Computed values

a mean-field microkinetic model on RPBE//rev-vdW-DF2 (worse than guessing on published processes) predicts that thermal ALD of Rh on Rh(211) from Rh(CH2CHCH2)3, then N2H4 (doses: 10 Pa for 2 s then 100 Pa for 10 s, with 5 s purges) (remark: this model missed its lab check; every site acts as a step edge in the model; the precursor already loosens a ligand as it lands; the model has no sink for the precursor's carbon, so any that stays limits growth; self-limited growth) has a net Rh loading per cycle at T = 300 °C of 1.2 atoms/nm² and a net Rh loading per cycle at T = 400 °C of 0.99 atoms/nm².